Simulation summary

Pd(111) with 3.8×10¹⁴ cm⁻² F adsorbed on the terrace, etch step *PdF + *F → PdF2(g) (the Pd is an adatom, and takes F from the terrace), A = 1.05 nm² per surface cell
functional: r2SCAN+rVV10
remark: r2SCAN+rVV10's magnetism here may be an artefact; the saddle may be that of another motion
palladium-fluorine distance in the transition-state geometry, for the bond that forms: 3.01 angstrom
Pd-F distance at the transition state, a bond that the reaction breaks, shorter of two: 2.26 angstrom
r‡(Pd-F), longer of two cleaved bonds: 2.38 angstrom
minimum possible magnitude of the TS imaginary frequency: 57 cm-1